{"formula": "O/4H-SiC(11-20) at 22.4 O per nm², starting from the bare surface", "case": "in-plane supercell area: 1.07 nm2", "xc": "rev-vdW-DF2//r²SCAN+rVV10", "remark": "a lower structure may exist; a rebuilt layer, which a real surface needn't reach; r2SCAN+rVV10 missed its lab check on level shifts", "vacuum potential energy step change from the unmodified surface, relative to the deep-slab potential [eV]": 1.40}
{"formula": "β-Si3N4(10-10) (4.5 NH2 nm⁻², 4.5 NH nm⁻²) covered with 6.0 nm⁻² of adsorbed HCl", "case": "in-plane supercell area: 1.32 nm2", "xc": "RPBE//r²SCAN+rVV10", "vacuum potential energy step change from the unmodified surface, relative to the deep-slab potential [eV]": 1.16}
{"formula": "H-passivated Ge(110) (one H per top Ge atom) in which 0.7 H/nm² have been swapped for Br", "case": "in-plane supercell area: 1.36 nm2", "xc": "rev-vdW-DF2//r²SCAN+rVV10", "remark": "r2SCAN+rVV10 missed its lab check on level shifts", "vacuum potential energy step change from the unmodified surface, relative to the deep-slab potential [eV]": 0.23}
{"formula": "(001) surface of anatase TiO2, initially clean, following adsorption of 0.8 HF nm⁻²", "case": "in-plane supercell area: 1.28 nm2", "xc": "RPBE//r²SCAN+rVV10", "remark": "a rebuilt layer, which a real surface needn't reach; the starting surface has a lower form", "vacuum potential energy step change from the unmodified surface, relative to the deep-slab potential [eV]": 0.49}
{"formula": "initially bare diamond(100), with symmetric dimers (2×1), after adsorbing 4.0 HCl per nm²", "case": "in-plane supercell area: 1.01 nm2", "xc": "rev-vdW-DF2//r²SCAN+rVV10", "remark": "r2SCAN+rVV10 missed its lab check on level shifts; r2SCAN+rVV10's magnetism here may be an artefact", "vacuum potential energy step change from the unmodified surface, relative to the deep-slab potential [eV]": -0.43}